First-principles data

## amorphous form of InGaZnO₄, O atom (bonded to 3 In and 1 Ga; 3.67 Å from the defect) at interstitial H (charge -1; as H on metal; nearest metals Ga at 1.6 Å, In at 2.5 Å, In at 2.8 Å, In at 3.1 Å and Ga at 3.2 Å)
HSE06 on r2SCAN geometries results
remark: such values missed their lab check; a learned potential made the glass; usually not the lowest form at this charge
quadrupole coupling C_Q of ¹⁷O: 1.74 MHz